an O vacancy with added N near the interface of amorphous SiO2 on amorphous InGaZnO4, 2.2 Å into the amorphous InGaZnO4 from interface 1 / HISS (remark: one site in one model; a metastable level in HSE06; the same calculation in HSE06 missed its lab check) / defect level (0/-1) above E_V of a-InGaZnO4: 2.33 eV
hydroxylated (101) surface of α-cristobalite SiO2 with 4.9 single silanol groups nm⁻², etch step (*O)2SiF2 + HF(g) + HF(g) → (*O)SiF3 + *OH + HF(g) (HF breaking the Si-O back bond, with a second HF as the proton's relay; once the site has reacted with 1 HF), surface area of 1.63 nm² per cell / transition-state theory on ωB97M-V//r2SCAN+rVV10 (remark: r2SCAN+rVV10 missed its lab check on barriers; a higher saddle may lie on the way) / log10 of the kinetic constant in s⁻¹ for the adsorbed molecule passing over the barrier at 25 °C: -12.2 / log10 of the kinetic constant in s⁻¹ for the adsorbed molecule passing over the barrier at 250 °C: -2.0 / log10 of the kinetic constant in s⁻¹ for the adsorbed molecule passing over the barrier at 600 °C: 3.3
the reaction SiH3SiH2* → SiH3* + SiH2* on Si-terminated C54-TiSi2(111) / optB88-vdW//rev-vdW-DF2 (remark: not checked against measurements) / energy change of the surface reaction, each species adsorbed on its own: -0.11 eV
180° domain wall on the (010) plane of Pca2_1 HfO2, tetragonal displacement pattern conserved, zero shift between polar layers, (ε_a, ε_b) = (+3%, 0%) perpendicular to P / r2SCAN+rVV10 (remark: not checked against measurements) / calculated energy gap (of a single domain, on the supercell's k-mesh): 4.99 eV / calculated energy gap (with the walls, on the supercell's k-mesh): 4.71 eV / VBM position relative to the single-domain VBM: 0.31 eV / change in conduction band minimum from the single-domain value: 0.04 eV
a-In-Zn-O (cation ratio In:Zn = 5:1), O atom (neighbours Zn at 2.00 Å (which has 4 O), In at 2.11 Å (5 O), In at 2.19 Å (5 O), In at 2.40 Å (6 O); 3.39 Å from the defect) at an O vacancy holding one H (charge +1; as H on metal; the missing O was bonded to 4 In and 1 Zn; nearest metals Zn at 1.9 Å, In at 2.4 Å, In at 2.6 Å, In at 2.8 Å and In at 2.8 Å) / LAK ΔSCF on r2SCAN geometries (remark: not checked against measurements; a learned potential made the glass; without the cell's charged background, about 0.2 eV higher per unit of positive charge) / ΔBE(O 1s) relative to the O mean in the defect-free film: 0.28 eV
AlH(CH3)* dissociation to Al(CH3)* + H* on the CoAl(110) surface exposing both Al and Co / harmonic transition-state theory on r2SCAN+rVV10//rev-vdW-DF2 (remark: the same calculation in rev-vdW-DF2 missed its lab check on barriers; the slab's lower magnetic state isn't used) / log10 of the reverse reaction rate per site in s⁻¹ at unit coverages and 300 °C: 12.1
ruthenium monoaluminide (RuAl) [Pm-3m], pure shear stress on the (112) plane in the [11-1] direction / r2SCAN (remark: run without spin, though a magnetic state lies lower at the highest stress; past the first instability in r2SCAN) / lowest phonon frequency at 21% shear strain (small-supercell wavevectors, translational modes excluded, negative if imaginary): -1.93 THz / lowest phonon frequency at 24.5% shear strain (small-supercell wavevectors, translational modes excluded, negative if imaginary): -3.37 THz
gas-phase dissociative ionization e⁻ + AlMe(tBu) → AlMe⁺ + tBu + 2 e⁻ / ωB97M-V//ωB97X-D3(BJ) (remark: not checked against measurements) / 0 K thermochemical limit for the reaction: 8.93 eV
the reaction MoO2Cl2* + Si(CH3)3* → MoO2Cl* + SiCl(CH3)3* on Mo(110) / harmonic transition-state theory on optB88-vdW//rev-vdW-DF2 (remark: the same calculation in rev-vdW-DF2 missed its lab check on barriers) / log10 of the forward rate constant in s⁻¹ at 200 °C, per site at unit coverages: -8.3 / log10 of the forward rate constant in s⁻¹ at 300 °C, per site at unit coverages: -4.3 / log10 of the forward rate constant in s⁻¹ at 400 °C, per site at unit coverages: -1.5 / log10 of the reverse reaction rate per site in s⁻¹ at unit coverages and 300 °C: 3.6
trigonal lithium metaniobate, Si_i / DD-RSH-CAM (remark: the guest may have taken a host atom's site; this charge state isn't settled) / shortest Si–O bond length, q = +4: 1.78 Å
amorphous WO3, OH coverage 4.1 nm⁻² (native WOx model), reaction O-H* + MoO2Cl2 → O-MoO2Cl* + HCl, lateral cell area 1.46 nm², under 10 Pa of gas / transition-state theory on optB88-vdW//r2SCAN+rVV10 (remark: r2SCAN+rVV10 missed its lab check on sticking probabilities; a lower path may exist; one patch of a glass that a learned potential made; other bonds change too) / E_a(from adsorbed state, 250 °C) in the Arrhenius rate law: 0.39 eV / log10 of the forward rate constant from the adsorbed state (s⁻¹) at 250 °C: 8.3 / base-10 logarithm of the reverse rate coefficient in s⁻¹ at 250 °C: 10.6 / decadic logarithm of the reaction probability per incident molecule at 250 °C: -2.4
the reaction Ir(hfac)* → Ir(CF3C(O)CC(CF3)O)* + H* on Ir(211), hfac: hexafluoroacetylacetonate / rev-vdW-DF2 (remark: this method puts whole depositions too far uphill) / energy change of the surface reaction, each species adsorbed on its own: -0.21 eV